Computed values

Crystal, Symmetry, Method, Magnetic moment [μB per atom]
Pd2Se, Pnma, DFT (r2SCAN), 0.00